Simulation summary

Compound; Case; Method; Remark; Result
water-induced Si–C bond rupture facilitated by aqueous NH3 in the organosilicate low-k model compound Si(OH)F2-CH3; 3 added explicit waters, c(etchant) = 1 mol/L, along the associative path; ωB97M-V/SMD//B3LYP-D4; this method missed its lab check; "effective activation Gibbs energy at 25 °C (maximum rise above the lowest preceding minimum, reactants included) 147.9 kJ/mol; lg(k/s⁻¹) per bond from Eyring theory at 25 °C and c(etchant) = 1 mol/L -13.1; common logarithm of the per-bond second-order rate constant k2 in L mol⁻¹ s⁻¹ (Eyring theory, 25 °C, infinite dilution) -13.1"
initially clean Cu(111) with 4.6 H atoms added per nm²; recoil ejection of Cu from the surface, outward normal kick, Cu site with 9 Cu-Cu and 2 Cu-H bonds to the surface, 0.91 Å down from the uppermost atom, 0.66 nm² surface cell at 0 K; r2SCAN; this method missed its lab check on differences between elements' cohesive energies; E_removal (neutral Cu to infinite separation, unrelaxed) 4.97 eV